{"compound": "cesium tetrachloroaurate(III) (CsAuCl4)", "space_group": "I4/mcm, #140", "method": "GGA-PBE", "magnetization M [μB/atom]": 0.0}
{"compound": "Au5Rb4", "space_group": "C2/m, #12", "method": "r²SCAN", "magnetization M [μB/atom]": 0.0}